- CsK3Se6 in Cm: DFT-PBEsol avg. 1NN shell distance (K site) 3.442 Å